DFT results

barium silver telluride BaAg₃Te₃ in R3̄, neutral barium vacancy defect (Vac_{Ba}), 28-atom cell / DFT-r2SCAN / average outward relaxation of the first-neighbor shell around the defect -0.070 Å / max. displacement of host atoms 0.147 Å